{"formula": "Al2SeS2", "sg": "I41md", "xc": "DFT-HSE06", "computed minimum direct band gap [eV]": 4.01, "computed band gap including spin-orbit coupling [eV]": 3.83, "mass density [g/cm³]": 2.65, "energy relative to competing phases [meV atom⁻¹]": 0}
{"formula": "Mg3CdO4", "sg": "Pmn21", "xc": "strained cells' levels (r²SCAN, without spin-orbit coupling)", "valence-band deformation potential [eV]": 2.9}
{"formula": "NiAs-type IrSn", "sg": "P63/mmc", "xc": "DFT-r2SCAN", "E_p,mid/E_p,max of the three principal plasma energies": 1, "flat-surface solar absorptance [%]": 39, "visible light transmittance of a film 10 nm thick [%]": 31, "plasmonic figure of merit −ε′/ε″ at 633 nm": 0.51, "optical reflectance for 633 nm light [%]": 59, "polarised reflectance contrast ΔR at 633 nm [points]": 29}
{"formula": "orthorhombic Mg6Ge2Si", "sg": "Immm", "xc": "DFT-r2SCAN", "mass density [g/cm³]": 2.75, "energy relative to competing phases [meV atom⁻¹]": 0, "cohesive energy [eV atom⁻¹]": 2.82}